Ni4Mn (I4/m, #87) was studied in DFT (PBEsol), where its net moment equals 0.00 μB/atom. When Ni0.8Mn0.2 (alloy) is measured, the saturation moment per atom is 0.43 μB (96 K, at elevated temperature, not extrapolated to 0 K, magnetization).
Within DFT (r2SCAN), Ga2Sr3O6 (R-3m, #166) is found to have a net moment of 0.00 μB/atom.